Compound  Space group  Theory  Bulk modulus [GPa]
Ge1 La1 Nb1 O8 Si1  I4̄m2  r2SCAN  190
Fe-Pt-Pd compound Fe₂PtPd  Pmmm  PET-OMat-S (machine-learned potential)  43